First-principles data

* GaCrSiO5 (space group Pnnm): r2SCAN compression modulus 160 GPa